Formula  System  Functional  Remark  Result
CH₃CH(CH₃)O(ads) → CH₃C(CH₃)O(ads) + H(ads) on the Ni(111) surface  -  RPBE//rev-vdW-DF2  not checked against measurements  reaction energy E_rxn, non-interacting separate adsorbates 0.52 eV
elementary step *TiBr → *Ti + *Br on the Al-terminated (110) surface of Al₃Ti  -  rev-vdW-DF2  this method puts whole depositions too far uphill; the program warned about an electronic state  reaction energy E_rxn, non-interacting separate adsorbates 0.86 eV
surface reaction cyclo[C(CH₂CH₃)CH₂CH₂CH₂CH₂CH](ads) → cyclo[C(CH₂CH₃)CH₂CH₂CH₂CHCH](ads) + H(ads) on Ru(0001)  -  RPBE//rev-vdW-DF2  not checked against measurements  reaction energy E_rxn, non-interacting separate adsorbates -0.37 eV
surface reaction SiIOC(CH₃)(CHC(CH₃)(O))(ads) → acac(ads) + SiI(ads) on CoSi₂(111) with Si termination  acac: acetylacetonate  r2SCAN+rVV10//rev-vdW-DF2  not checked against measurements  reaction energy E_rxn, non-interacting separate adsorbates 0.33 eV
elementary step HCO* → CH* + O* on β-Mo₂N(001) (Mo/N termination)  -  optB88-vdW//rev-vdW-DF2  not checked against measurements  reaction energy E_rxn, non-interacting separate adsorbates -0.98 eV
the reaction Ni(CH2CHCH2)(CH2CHCH)* → Ni(CH2CHCH2)* + CH2CHCH* on Si-terminated NiSi2(111)  -  RPBE//rev-vdW-DF2  this method puts whole depositions too far uphill  reaction energy E_rxn, non-interacting separate adsorbates -0.62 eV
reaction Al(EtCp)Cl* → Al(EtCp)* + Cl* on Al/Ir-terminated IrAl(110)  -  r2SCAN+rVV10//rev-vdW-DF2  this method puts whole depositions too far uphill  reaction energy E_rxn, non-interacting separate adsorbates 0.80 eV
SiCl₂SiCl₃(ads) → SiCl₃(ads) + SiCl₂(ads) on C49-TiSi₂(021) (Si termination, a < c < b)  -  rev-vdW-DF2  not checked against measurements  reaction energy E_rxn, non-interacting separate adsorbates -0.61 eV
the reaction Cu(hfac)(vtms)* + H* → Cu(vtms)* + Hhfac* on Al-terminated θ-CuAl2(001)  Hhfac: hexafluoroacetylacetone (enol), hfac: hexafluoroacetylacetonate, vtms: vinyltrimethylsilane, SiC5H12  optB88-vdW//rev-vdW-DF2  this method puts whole depositions too far uphill  reaction energy E_rxn, non-interacting separate adsorbates -0.30 eV
elementary step *CH₃CH₂C → *CH₃CHC + *H on tetragonal-phase MoSi₂(110) with mixed Mo/Si termination  -  r2SCAN+rVV10//rev-vdW-DF2  not checked against measurements  reaction energy E_rxn, non-interacting separate adsorbates 0.41 eV
amorphous SiO₂ with 4.1×10¹⁴ OH/cm²  reaction O-H* + MoCl5 → O-MoCl4* + HCl at a full inhibitor layer of butylphosphonic acid (bound by BuPO3H2 + OH* → PC4H10O3* + H2O; 3.4 per nm²), less one molecule per cell,, surface cell area 1.45 nm²  r2SCAN+rVV10  not checked against measurements; one patch of a glass that a learned potential made; the separated products may be too high; the slab has a lower form  E(separated products) − E(separated reactants) -0.59 eV
otherwise clean silicon (001) surface with 2×1 periodicity and a single germanium atom immediately below the reaction site  reaction SiH3* → SiH2* + H* (decomposition of an adsorbed fragment; the group's H moves to a surface Si atom that is three or more bonds from its site, and its Si atom bonds to a surface Si atom that is bonded to its site) at the two atoms of one dimer (Si-SiH3 and Si-H), 2.36 nm² supercell  rev-vdW-DF2//r2SCAN+rVV10  not checked against measurements; a bare dimer is flat rather than buckled in some state; other bonds change too; the product isn't quite the equation's  energy of the products relative to the reactants 0.96 eV
NH₂/NH-terminated amorphous Si₃N₄ (4.3 NH₂/nm², 4.3 NH/nm²)  reaction N-[C4H8O]* + Hf(NEtMe)4 → N-Hf(NEtMe)3* + [C4H8O]NEtMe* (Hf(NEtMe)4 = tetrakis(ethylmethylamido)hafnium) at a full inhibitor layer of butanal (bound by butanal → C4H8O*; 0.9 per nm²), surface cell area 1.16 nm²  r2SCAN+rVV10  not checked against measurements; its edge-sharing tetrahedra may be unusually reactive; one patch of a glass that a learned potential made; the slab has a lower form  ΔE_rxn (separated reactants → adsorbed products) -0.19 eV
AlClI₂* → AlI₂* + Cl* on Al/Sc-terminated Al₃Sc(111)  -  optB88-vdW//rev-vdW-DF2  this method puts whole depositions too far uphill  reaction energy E_rxn, non-interacting separate adsorbates 0.02 eV
unpassivated Ir(111) surface  reaction SiH2Cl* → SiH2* + Cl* (further dissociation; following SiH2Cl2 → SiH2Cl* + Cl*; the grafted Si is bonded to two Ir of the surface), 1.02 nm² supercell  RPBE//r2SCAN+rVV10  not checked against measurements; a ligand had already left the adsorbed group, unlike in the equation; the starting fragment isn't quite the equation's  energy of the products relative to the reactants 0.15 eV; reaction energy for forming the product at the most favourable site found 0.13 eV
dissociation of adsorbed SiCH₂CHCH₂ into adsorbed CH₂CHCH₂ and Si on Ni/Si-terminated NiSi(111)  -  RPBE//rev-vdW-DF2  not checked against measurements; a pose that displaces a surface atom is lower  reaction energy E_rxn, non-interacting separate adsorbates -0.83 eV
the reaction Mo((CH3)3CN)2(N(CH3)2)2* → Mo((CH3)3CN)2(CH3NCH2)(N(CH3)2)* + H* on Mo(111)  -  optB88-vdW//rev-vdW-DF2  this method puts whole depositions too far uphill  reaction energy E_rxn, non-interacting separate adsorbates -0.79 eV
bare TiN(100)  reaction [C6H3N3]H* + RuO4 → [C6H3N3]ORuO2(OH)* at a full inhibitor layer of benzotriazole (bound by benzotriazole → C6H4N3* + ½ H2; 5.0 per nm²), 1.78 nm² cell  r2SCAN+rVV10  not checked against measurements  ΔE_rxn (separated reactants → adsorbed products) -1.67 eV
Cu(100), with half a layer of Cl in fourfold hollows (c(2×2))  reaction SiMe3(NMe2) → C5H14NSi* + H* (by C-H scission, with the H going to the surface's Cl; SiMe3(NMe2) = (dimethylamino)trimethylsilane), 1.01 nm² cell  rev-vdW-DF2//r2SCAN+rVV10  not checked against measurements  annealed-surface reaction energy, separated reactants to adsorbed products 0.66 eV
SiHF₃(ads) → SiHF₂(ads) + F(ads) on the W(110) surface  -  rev-vdW-DF2  not checked against measurements  reaction energy E_rxn, non-interacting separate adsorbates -1.24 eV
SiO* dissociation to O* and Si* on the Rh(111) surface  -  r2SCAN+rVV10//rev-vdW-DF2  not checked against measurements; the slab's lower magnetic state isn't used  reaction energy E_rxn, non-interacting separate adsorbates 0.26 eV
amorphous HfO2 with 6.7 OH per nm²  reaction OH* + EtSH → SEt* + H2O (EtSH = ethanethiol), 1.19 nm² cell  ωB97M-V//r2SCAN+rVV10  not checked against measurements; one patch of a glass that a learned potential made  ΔE_rxn (separated reactants → adsorbed products) -0.86 eV; E(separated products) − E(separated reactants) 0.12 eV; annealed-surface reaction energy, separated reactants to separated products 0.01 eV; product desorption energy 0.98 eV
amorphous Al₂O₃ with 7.2×10¹⁴ OH/cm²  reaction O-H* + butanal → O-(butanal·H)*, surface cell area 1.11 nm²  HSE06-D3(BJ)//r2SCAN+rVV10  not checked against measurements; includes a surface proton's move; one patch of a glass that a learned potential made; other bonds change too; the slab has a lower form  ΔE_rxn (separated reactants → adsorbed products) -0.39 eV
SiH₃I* dissociation to SiH₃* + I* on Ni-terminated δ-Ni₂Si(100) (cell axes ordered b < a < c)  -  optB88-vdW//rev-vdW-DF2  not checked against measurements  reaction energy E_rxn, non-interacting separate adsorbates -0.84 eV